DFT results

When a (010) slab of monoclinic GaAl2PSb2 in Cm (8.4 Å film) is calculated with LDA (remark: doubtful: it includes the strain energy of another functional's geometry), the E_surf is 0.76 J/m².